Simulation summary

1. tantalum heminitride (P-31m), Ir diffusing by the vacancy mechanism, substitutional on the Ta site, paired with a Ta vacancy, chemical potentials limited by the elemental phases or spontaneous vacancy formation, competing compounds neglected: r2SCAN meta-GGA (remark: this method missed its lab check; diffusion in real samples may be far faster) diffusion activation energy at the equilibrium vacancy concentration under Ta-rich conditions 5.36 eV, diffusion activation energy at the equilibrium vacancy concentration under N-rich conditions 3.82 eV